crystal	theory	remark	ΔG_ads (harmonic approximation, 200 °C, 10 Pa) [eV]	ΔG_ads (harmonic approximation, 300 °C, 10 Pa) [eV]	ΔG_ads (harmonic approximation, 400 °C, 10 Pa) [eV]
cyclo[CH2CH2CH2CH2CH2] adsorbed on Ir(111)	optB88-vdW//rev-vdW-DF2	the same calculation in rev-vdW-DF2 missed its lab check on binding energies	0.45	0.70	0.94